Co2NiSi6 (P-3m1), (11-20) surface, 7.5 Å film
functional: r²SCAN
surface energy: 1.83 J/m2

(110) cubic CdSe surface (Fm-3m, No. 225), film thickness 16.0 Å
functional: RPBE
remark: doubtful: it includes the strain energy of another functional's geometry
surface energy: 0.37 J/m2

Sr2MgB2S6 (C2/m), (100) surface, 4.8 Å film
functional: r2SCAN+SOC
remark: doubtful: it includes the strain energy of another functional's geometry
surface energy: 0.54 J/m2

(100) orthorhombic TiMoCu2 surface (Pmn21, No. 31), film thickness 6.6 Å
functional: PBE
surface energy: 1.73 J/m2

(010) monoclinic AlGa3N4 surface (Cm, No. 8), film thickness 6.4 Å
functional: PBE
surface energy: 1.74 J/m2

(110) half-Heusler TaFeSb surface, film thickness 18.9 Å
functional: MACE-MPA-0 (machine-learned potential)
surface energy: 1.61 J/m2

(001) tetragonal SnGeO4 surface (I41/a, No. 88), film thickness 5.4 Å
functional: MS2
remark: doubtful: it includes the strain energy of another functional's geometry
surface energy: 0.86 J/m2

(111) cubic Rb2SbCl6 surface (Fm-3m, No. 225), film thickness 11.7 Å
functional: PET-OMat-S (machine-learned potential)
surface energy: 0.03 J/m2